OH-terminated amorphous SiO2 (4.1 OH nm⁻²), band of the Si-O stretch of OH bonded to Si (mixed with the bend of OH bonded to Si; motion of the slab's own bonds; the lower in wavenumber of 2 such; one mode per cell) at the reacting site after the step O-H* + O-Ru(EtCp)* → (O)2Ru* + EtCpH (earlier: Ru(EtCp)(dmpd) binds at O-H and loses dmpd as Hdmpd; dmpd = 2,4-dimethylpentadienyl), A_cell = 1.5 nm² | r2SCAN+rVV10 (remark: such values missed their lab check in r2SCAN+rVV10; one small patch, and a learned potential made the glass; the product may have lower forms) | vibrational frequency in the harmonic approximation: 843 cm⁻¹
H3PO4 attack on a WO2(OH)-OWO2OH cluster representing WO3 with W–O bond rupture in aqueous medium, extra explicit waters: 4, etchant: 1 M, path: new group binds to the metal first | ωB97M-V/C-PCM//B3LYP-D4 (remark: this method missed its lab check; the vibrations don't confirm a saddle; includes the metal's uptake of water; the metal may hold too few waters; forms with a further bridge, which can be much lower, were left out) | ΔG‡(TS1) vs. separated reactants (W–O formation, 25 °C): -52.2 kJ/mol
clean TiN(100), ordered monolayer of the sulfonic acid C4H10O3S (R-SO3H → RSO3* + ½ H2, R = butyl), molecular coverage 4.48 nm⁻², 2 per periodic cell | rev-vdW-DF2 (remark: not checked against measurements) | average reaction energy per adsorbate (uncoated surface and gas as reference, negative = favourable): -2.84 eV | reaction energy per unit area relative to the uncoated surface and gas-phase molecules (negative = favorable): -12.7 eV/nm² | surface work function prior to functionalisation: 3.19 eV
polar orthorhombic (Pca21) Hf0.5Zr0.5O2 with Gd on 12.5% of the cation sites and F on 6.25% of the anion sites, stress-free, one quasi-random Hf14Zr14Gd4O60F4 cell | r2SCAN+rVV10 | CN_eff(O): 3.4 | average length of bonds to O: 2.148 angstrom | CN_eff(F): 2.9 | average length of bonds to F: 2.227 angstrom
trinickel silicide (Ni3Si) [Pm-3m, no. 221], substitutional Na on the Si site (NaSi) | r2SCAN (remark: not checked against measurements) | dissolution energy of Na with elemental bulk Na and Si as reference states: 4.02 eV
initially clean asymmetric-dimer Si(100)-p(2×2) with H added to a coverage of 1.7 × 10¹⁴ atoms/cm², recoil ejection of H from the surface, single trajectory, topmost H bonded to 1 surface Si atom and given 3.689 eV of kinetic energy along the outward normal, 1.18 nm² supercell, T = 0 K | r2SCAN molecular dynamics | pull-back force on H at 2.14 fs: 2.90 eV/Å | pull-back force on H at 4.95 fs: 2.35 eV/Å | pull-back force on H at 9.16 fs: 0.80 eV/Å | pull-back force on H at 15.16 fs: 0.33 eV/Å
AlSb (F-43m) with Mg on 3.12% of the Al sites (5.4×10²⁰ cm⁻³), periodic array of neutral dopants, at the undoped r2SCAN+rVV10 lattice, no spin-orbit coupling | HSE06 on r2SCAN geometries (remark: not checked against measurements) | dopant-induced VB edge shift (host-core reference): 0.082 eV | valence-band-edge spectral weight after doping: 96 % | Mg contribution to the valence band maximum: 0.4 % | CBM shift upon doping, with host-core alignment: 0.042 eV | unfolded weight at the conduction band edge Ec: 98 % | atom-projected weight of Mg at the conduction band edge EC: 0.3 %
non-crystalline In-Ga oxide of metal composition In:Ga = 1:1, Ga atom (bonded to 4 O at 1.82 to 1.88 Å), melt-quench model no. 7, without defects | r2SCAN with semicore states (remark: such values missed their lab check; a learned potential made the glass) | ⁷¹Ga quadrupole coupling C_Q (eQV_zz/h): 11.1 MHz
Si(110) with an overlayer of SiO2, Si atom (bonded to 1 O at 1.66 Å and 3 Si at 2.32 to 2.35 Å; 4.9 Å from the defect's centre; 1.1 Å into the Si from the interface) at interstitial H (charge -1; 0.3 Å into the Si from the interface) in a stack | PBEsol ΔSCF on HSE06 geometries (remark: atoms' shifts narrowly missed their lab check; one small model of the interface; the frozen core made Si's shifts 12% too large in test molecules) | Si 2p core-level shift relative to the same atom in the defect-free structure: -0.23 eV | initial-state contribution to the Si 2p core-level shift relative to the same atom without the defect: -0.23 eV | final-state relaxation contribution to the Si 2p BE shift vs. the same atom with no defect: 0.00 eV
amorphous In-Ga-Zn oxide (In:Ga:Zn = 5:1:6), O atom (neighbours Zn at 1.97 Å (which has 4 O), Zn at 1.97 Å (4 O), Zn at 2.03 Å (5 O), In at 2.26 Å (6 O); 3.99 Å from the defect) at an O vacancy holding one H (charge -1; as H on metal; the missing O was bonded to 4 In; nearest metals In at 1.5 Å, In at 2.1 Å, In at 2.2 Å, In at 2.5 Å and Zn at 3.7 Å) | HSE06 on r2SCAN geometries (remark: such values missed their lab check; a learned potential made the glass; it may ionize in a larger cell; metals trap two of the electrons, and in HSE06 such forms are almost never as stable as charge +1; the sign means little, as η is near 1) | ¹⁷O quadrupole coupling constant (C_Q): -1.82 MHz | ηQ: 0.97
single interstitial Ru atom in a-MgAl2O4, midgap Fermi level | r2SCAN+rVV10 on r2SCAN geometries (remark: not checked against measurements; a learned potential made the glass) | most stable charge state: 1 e
slab model of the tetragonal HfO2 (001) surface (P42/nmc, free-standing, 6 cation layers), orientation referred to a 3.6 Å × 3.6 Å × 5.2 Å cell, in-plane strain εxx = εyy = +3%, uncovered faces | LDA on r2SCAN+rVV10 geometries (remark: not checked against measurements; it may have no barrier to the lower form; only metastable) | surface energy γ (mean of both faces, relative to the equally strained crystal): 1.41 J m-2 | ΔE vs. unstrained bulk m-phase (P21/c): 673.1 meV per cation | absolute vacuum-level difference between the two surfaces: 0.00 eV
P at the Σ9 (114)[1-10] symmetric tilt grain boundary in fcc Rh, substituting for Rh, 3.26 solute atoms per nm² | r2SCAN + Landauer transport (remark: this method missed its lab check on pure metals' clean boundaries; the solute changed the boundary's structure; may not be converged) | increase in resistance-area product over the clean boundary: 0.142 fΩ m² | specific resistance: 0.552 fΩ m² | average electron reflection coefficient: 56.6 % | area-normalized Landauer conductance: 1.026 ×10¹⁵ S/m²
4H-silicon carbide, pair made of substitutional Mg on the Si site and substitutional vanadium on the Si site, 4H structure, complex on a Si k-site and a second Si k-site, net charge -2, spin state S = 1/2, approximate point group C1 | r2SCAN on HSE06 geometries | total spin population on the C atoms: -0.07 electrons | total spin population on the Mg atoms: 0.00 electrons | total spin population on the Si atoms: 0.08 electrons | total spin population on the V atoms: 1.00 electrons
(10-10) surface of AlN with one OH group bound to each outermost aluminum atom and one hydrogen atom to each outermost nitrogen atom, F atom (bonded to W, and to Al of the surface; accepting an H bond from N) of intact adsorbed WF6, adsorbate coverage of 1.08 per nm² | r2SCAN on r2SCAN+rVV10 geometries (remark: the surface is metastable, as it has a lower form; partly dissociated, with a bond stretched by over 18%; at best metastable, as a reacted form is lower; a bond of the surface opens) | Bader atomic charge q(F) in the electronic ground state: -0.82 e | Bader charge of F with the core hole (hole charge included): -0.07 e | gain in QTAIM electron population of the adsorbate due to the core hole (exaggerates the charge transfer): 0.11
amorphous indium gallium zinc oxide with an atomic ratio of In:Ga:Zn = 3:1:2, O atom (bonded to 1 In, 1 Ga and 1 Zn; 3.28 Å from the defect) at an O vacancy holding one H (charge -1; as H on metal; the missing O was bonded to 1 In, 1 Ga and 2 Zn; nearest metals Ga at 2.0 Å, Zn at 2.1 Å, Zn at 2.1 Å, In at 2.5 Å and Ga at 3.3 Å) | r2SCAN (remark: not checked against measurements; a learned potential made the glass; it may ionize in a larger cell; metals trap two of the electrons, and in HSE06 such forms are almost never as stable as charge +1; without the cell's charged background, about 0.2 eV higher per unit of positive charge; with the core hole its sign may differ) | initial-state O 1s binding energy relative to the average for oxygen in the defect-free film: 0.03 eV | initial-state contribution to the O 1s binding energy shift, referenced to the same atom with no defect present: -0.12 eV
bilayer of GaSe-type GaInSe2 (Se-Ga-In-Se from the bottom) sliding from AbbA BaaB to AbbA CbbC stacking, stacking notation starts at the bottom, capitals mark anions | r2SCAN+rVV10 (remark: not checked against measurements; rough, as the fitted sliding curve is poor; the shear stress is rough) | peak interlayer shear stress (out of AbbA BaaB stacking): 272 MPa
Ru at the Σ11 (113)[1-10] symmetric tilt grain boundary in bcc Mo, solute swapped for a Mo atom 2.3 Å from the plane of the boundary, one per 0.99 nm² of boundary area | r2SCAN (remark: this method missed its lab check) | E_seg vs. substitutional solute in bulk Mo (E_seg < 0: segregation favored): -0.71 eV
titanium disilicide (TiSi2) [Fddd, no. 70], free-standing 2.03 nm diameter [100] nanowire, a < b < c setting, 111 atoms per wire unit cell, composition Ti37Si74 | RPBE on rescaled r2SCAN geometries (remark: not checked against measurements) | energy per atom relative to the bulk crystal at 0 K: 0.303 eV/atom | effective surface energy γ_eff at 0 K (excess energy per nominal area): 1.73 J m-2
bond scission of adsorbed SiHF3 that gives SiHF2* and F* on iridium (100) | optB88-vdW//rev-vdW-DF2 (remark: the same calculation in rev-vdW-DF2 missed its lab check; the path may rise further; it probably has a faster way to split; only an estimate, as no saddle converged; a reactant or product has no intact minimum; further bonds break past the saddle) | apparent activation energy relative to the gas-phase reactant: 0.04 eV
bare Ge(100), with buckled dimers (p(2×2)), band of the antisymmetric C-H stretch of CH3 bonded to N (the higher in wavenumber of 2 such; 11 modes per cell) at the reacting site after the step Hf(NMe2)4 → Hf(NMe2)3* + NMe2*, 1.3 nm² cell | r2SCAN+rVV10 (remark: the product may have lower forms) | mean internuclear distance r of the bonds taking part in the stretch: 1.095 angstrom | Cartesian force constant of the bonded pair projected onto the bond axis: 29.1 eV/Å²
polar tetragonal (P4mm) PbTiO3(001) slab between the (001) faces of two short-circuited rhodium electrodes, 16 cation planes thick, ending in TiO2 below and PbO above, fcc Rh strained to fit the film, abrupt single-domain model, at the bottom electrode | TASK on r2SCAN+rVV10 geometries (remark: the same calculation in r2SCAN+rVV10 missed its lab check; carriers spilled into the film in r2SCAN+rVV10, so barriers and fields reflect a pinned band edge, not the interface; includes any change in the interface's bonding) | Φn(P away from electrode) − Φn(P toward electrode): 1.52 eV
In-doped wurtzite CdSe (P6₃mc) with In on 1.39% of the Cd sites (2.4×10²⁰ cm⁻³), ordered doping with neutral centers, lattice parameters constrained to undoped r2SCAN+rVV10 values, excluding spin-orbit coupling | LAK on r2SCAN geometries (remark: not checked against measurements) | εF − εc for rigid undoped-host bands at matched electron concentration: 0.740 eV | DOS at the Fermi level in the rigid-band approximation (undoped host, same electron density): 6.9e+20 per eV per cm³
initially pristine α-Al2O3(1-102) with HF adsorbed at 1.6 nm⁻², removal of one surface atom as H2O(g), A = 1.22 nm² per surface cell | HSE06//r2SCAN+rVV10 (remark: not checked against measurements; an upper bound) | energy cost of removal at the easiest site found, with any ligands abstracted from the surface: 2.24 eV
O vacancy plus H close to the interface between Al2O3 and the cation-terminated (001) face of In0.5Ga0.5As, depth 0.1 Å in In0.5Ga0.5As from interface 1, upper cation-terminated In0.5Ga0.5As(001)/Al2O3 interface | HSE06 (remark: one site in one model; the passivant doesn't stay bonded at the defect; not checked against measurements) | defect passivation energy with a reservoir of H2 molecules and a mid-gap Fermi level in In0.5Ga0.5As (negative for an exothermic reaction): -0.17 eV
non-crystalline In-Ga oxide of metal composition In:Ga = 1:5, Ga atom (with a share of the trapped electrons; neighbours O at 1.86, 1.91 and 1.96 Å; nearest metal Ga at 2.42 Å; 1.7 Å from the defect) at an O vacancy (charge 0; the missing O was bonded to 3 Ga; nearest metals Ga at 1.7 Å, Ga at 2.2 Å, Ga at 2.2 Å, Ga at 3.4 Å and Ga at 3.5 Å) | r2SCAN ΔSCF (remark: not checked against measurements; a learned potential made the glass; includes a lasting rearrangement of the glass) | Ga 2p binding energy relative to the average for gallium in the defect-free film: -0.23 eV
4H-SiC:Cd (P63mc, [Cd] = 3.0×10²¹ cm⁻³, 6.25% of Si sites), neutral dopant in a periodic supercell, hexagonal site with 4 C neighbors, undoped r2SCAN lattice parameters, 3m site symmetry, without SOC | TASK on r2SCAN geometries (remark: not checked against measurements; another form is close in energy, and other methods may prefer it; the valence band edge is ill-defined) | shift of the lowest majority-spin VBM-derived level upon doping: -0.247 eV | spectral weight (SW) of the lowest-energy majority-spin level arising from VBM splitting: 67 % | shift of the second-lowest majority-spin VBM-derived level upon doping: 0.966 eV | VBM spectral weight in the second lowest of its split levels (majority spin): 21 %
amorphous In-Ga-Zn oxide (In:Ga:Zn = 2:3:1), O atom (bonded to 1 In and 2 Ga; 2.80 Å from the defect) at an O vacancy holding one H (charge +1; as H on metal; the missing O was bonded to 1 In and 2 Ga; nearest metals Ga at 1.8 Å, In at 2.2 Å, Ga at 2.5 Å, Ga at 3.4 Å and Ga at 3.8 Å) | HSE06 on r2SCAN geometries (remark: such values missed their lab check; a learned potential made the glass) | ¹⁷O quadrupole coupling constant (C_Q): 4.67 MHz
aqueous conversion of [Sn(NH2OH)(OH)(H2O)2]⁺ (distorted seesaw, singlet, ligand bound by 1 O on N, protonated at amine N) to [Sn(NH2OH)(OH)(H2O)]⁺ (trigonal pyramidal, singlet, ligand bound by 1 O on N, protonated at amine N), balanced by liquid water; ligand, in any protonation state: hydroxylamine | PBE0-D3(BJ)/SMD//B3LYP-D4 with no outer waters (remark: not checked against measurements) | standard Gibbs energy difference (products − reactants) at 25 °C: -3.9 kJ/mol
[Ru(C2H3O2)2(OH)(H2O)3] dissolved in water, octahedral, doublet, ligand bound by 2 carboxyl O; ligand, in any protonation state: acetate | B3LYP-D4/C-PCM with no outer waters | minimum Ru–O_carboxyl bond distance: 2.028 angstrom | greatest interatomic distance between ruthenium and a carboxyl oxygen bonded to it: 2.066 angstrom | length of the Ru–O(H) bond: 1.934 angstrom | min. Ru–water bond length: 2.103 angstrom | max. ruthenium–water bond length r(Ru–Ow): 2.127 angstrom
P42/nmc HfO2 with 12.5% of the cations replaced by La and compensating V_O on 3.12% of O sites, in a layered dopant ordering that fills neighbouring cation planes one after another perpendicular to the polar phase's a axis, unstrained Hf28La4O62 supercell | LDA (remark: not checked against measurements; the tetragonal cell is distorted, and is tetragonal only on average) | computed electronic band gap (counting any defect levels): 4.01 eV
2H-MoTe2 (P63/mmc) substitutionally doped with bromine to 5.4×10²⁰ cm⁻³ (2.08% of the tellurium sites), bulk layered crystal, periodic neutral dopants, undoped r2SCAN+rVV10 lattice, site symmetry m, no SOC | r2SCAN on r2SCAN+rVV10 geometries (remark: not checked against measurements; another form is close in energy, and other methods may prefer it) | atom-projected weight of Br at the conduction band edge EC: 0.8 % | conduction-band-edge spin splitting ΔEc (minority − majority): 0.028 eV